{"formula": "Si dangling bond (backed by two N and one O) with added H near the interface of Si4O5N2 on Si(001)", "case": "1.9 Å deep in a-Si4O5N2, measured from interface 1", "xc": "r2SCAN", "remark": "one site in one model; a lower structure may be missing; not checked against measurements", "binding energy (positive if bound) relative to interstitial H 4.3 Å into the amorphous Si4O5N2 (Fermi level at the VBM of Si) [eV]": 2.05, "binding energy (positive if bound) relative to interstitial H 4.3 Å into the amorphous Si4O5N2 (Fermi level at mid-gap of Si) [eV]": 2.72, "binding energy (positive if bound) relative to interstitial H 4.3 Å into the amorphous Si4O5N2 (Fermi level at the CBM of Si) [eV]": 2.64}